the elementary step SiH₃Cl* → SiH₂Cl* + H* on the Si termination of TaSi₂(101̄2) at 9.2 nm⁻² Cl precoverage (surface cell area 1.53 nm²) was studied in RPBE//rev-vdW-DF2 (remark: the layer has a lower arrangement that the search missed; the barrier may be too high, as the path starts above the reactants' lowest state; the surface itself rearranges; counts from the reactant's rearranged layer; the top may be too high, as its layer is in a higher form than the reactant's; may include a further rebuilding of the surface; the layer is metastable; it binds differently on the clean surface), where its change in transition-state energy from the clean surface, with both energies relative to the gas equals 2.80 eV.
Within r2SCAN+rVV10//rev-vdW-DF2, the reaction SiH₂Cl₂* → SiHCl₂* + H* on Si-terminated MnP-type RhSi(011) (axes b < a < c) precovered with 12.6 Si per nm² (surface cell area 1.58 nm²) (remark: the same calculation in rev-vdW-DF2 missed its lab check on clean surfaces' barriers; the search may have missed a lower arrangement of the layer; it binds differently on the clean surface) is found to have a change in transition-state energy from the clean surface, with both energies relative to the gas of 0.56 eV.